Computed values

transition-state theory on r²SCAN+rVV10 (no better than guessing on published processes) gives the initial uptake of HfI4 after the inhibitor trimethoxy(propyl)silane (100 Pa; a layer with a one-molecule gap in each cell wherever it stays) on W(110) (bare) against a-Si₃N₄ terminated by NH₂ at 4.3 per nm² and NH at 4.3 per nm² (precursor at 10 Pa) (remark: this method missed its lab check on sticking probabilities; first steps on ideal surfaces, not a film's selectivity; one patch of a glass that a learned potential made; the slab has a lower form; this approach missed its lab check on selectivity) a decadic logarithm of the uptake rate ratio r(W(110))/r(Si₃N₄) at 150 °C of 0.0.